Task: estimate the r2SCAN result for an O atom (bonded to 2 In and 2 Zn; 2.61 Å from the defect) at an O vacancy holding two H (charge +2; as one H on metal and a hydroxyl; the missing O was bonded to 1 In and 2 Ga; nearest metals Ga at 1.9 Å, Ga at 2.1 Å, In at 2.3 Å, Zn at 2.9 Å and Zn at 3.1 Å) in amorphous InGaZnO4 (remark: not checked against measurements; a learned potential made the glass; includes a lasting rearrangement of the glass; without the cell's charged background, about 0.2 eV higher per unit of positive charge; with the core hole its sign may differ).
Answer: initial-state O 1s binding-energy shift (relative to its element's mean in the defect-free film) 0.04 eV and initial-state O 1s binding-energy shift (relative to the same atom without the defect) -0.06 eV

Q: What does r2SCAN give for an O atom (bonded to 3 In and 1 Zn; 3.01 Å from the defect) at interstitial H (charge +1; as a hydroxyl; nearest metals In at 2.6 Å, In at 2.6 Å, In at 2.7 Å, Ga at 2.8 Å and Ga at 2.9 Å) in a-InGaZnO (In:Ga:Zn = 3:1:2) (remark: not checked against measurements; a learned potential made the glass; without the cell's charged background, about 0.2 eV higher per unit of positive charge; with the core hole its sign may differ)?
A: The initial-state O 1s binding-energy shift (relative to its element's mean in the defect-free film) is 0.34 eV and the initial-state O 1s binding-energy shift (relative to the same atom without the defect) is -0.27 eV.

Task: estimate the r2SCAN result for an O atom (bonded to 1 In, 1 Ga and 2 Zn; 3.37 Å from the defect) at interstitial H (charge -1; as a hydroxyl; nearest metals Ga at 2.3 Å, Zn at 2.5 Å, In at 2.7 Å, In at 2.8 Å and Zn at 2.8 Å) in a-InGaZnO (In:Ga:Zn = 2:1:1) (remark: not checked against measurements; a learned potential made the glass; it may ionize in a larger cell; metals trap two of the electrons, and in HSE06 such forms are almost never as stable as charge +1; includes a lasting rearrangement of the glass; without the cell's charged background, about 0.2 eV higher per unit of positive charge; with the core hole its sign may differ).
Answer: initial-state O 1s binding-energy shift (relative to its element's mean in the defect-free film) -0.05 eV and initial-state O 1s binding-energy shift (relative to the same atom without the defect) 0.13 eV

Task: estimate the r2SCAN result for an O atom (bonded to 3 Ga; 2.89 Å from the defect) at interstitial H (charge +1; as a hydroxyl; nearest metals Ga at 2.2 Å, Zn at 2.4 Å, Zn at 2.5 Å, Zn at 2.6 Å and Ga at 2.7 Å) in gallium zinc oxide (amorphous, 1 Ga per 1 Zn) (remark: not checked against measurements; a learned potential made the glass; without the cell's charged background, about 0.2 eV higher per unit of positive charge; with the core hole its sign may differ).
Answer: initial-state O 1s binding-energy shift (relative to its element's mean in the defect-free film) 0.77 eV and initial-state O 1s binding-energy shift (relative to the same atom without the defect) 0.11 eV